With a dielectric-dependent hybrid + spin-orbit coupling, we obtain for KNbO3/KTa0.25Nb0.75O3 on KTa0.25Nb0.75O3(001) a hole barrier from the first layer into the second of 0.0455 eV, a calculated first layer's gap of 2.89 eV and a calculated second layer's gap of 3.02 eV.